DD-r2SCANH with spin-orbit coupling run on SrCa4O5 in C2/m finished: calculated energy band gap = 6.5 eV
DFT-r2SCAN run on Ga2ZnLa3 in P-3m1, No. 164, (01-14) slab finished: vacuum work function = 2.9 eV
DFT-r2SCAN run on Zr4BN3 in Pm-3m, No. 221 finished: RMS Fermi velocity v_F,rms = 6.84 10⁵ m/s, ħω_p,a = 5.34 eV, ω_p,b = 5.34 eV, Drude plasma frequency for E ∥ c = 5.34 eV
r2SCAN, of the electrons alone, at long wavelengths run on TiMgDy2O6 in P2_1/c, No. 14 finished: linear birefringence = 0.051, optical refractive index = 2.119
Boltzmann equation in r2SCAN+rVV10 run on LaInS3 in Pnma, temperature: 300 finished: average κ_lat (r2SCAN+vdW, 300 K) = 2.2 W m⁻¹ K⁻¹, lattice contribution to the thermal conductivity along the least conducting axis at room temperature, calculated by solving the BTE with the r²SCAN functional = 1.90 W m⁻¹ K⁻¹, r2SCAN Boltzmann-transport lattice thermal conductivity anisotropy (highest/lowest direction) at room temperature = 1.42, mean relative phonon linewidth at room temperature (BTE, r2SCAN) = 2.85 %, fractional contribution of intermode tunnelling to κ_ph at room temperature from the phonon Boltzmann equation in r2SCAN = 11.89 %
r2SCAN with independent particles and HSE06's gap, at long wavelengths run on SrCaYBiO6 in P21 finished: Δn(ω→0) in the IPA = 0.015, index of refraction n(λ → ∞) at the independent-particle level = 1.98
DFT-HSE06 run on Li7TaO6 in P1 finished: calculated direct gap E_g^dir = 6.34 eV, calculated band gap with SOC = 6.14 eV
DFT-r2SCAN run on MgGa2SiN4 in Pmn21 finished: r2SCAN electronic dielectric constant = 4.70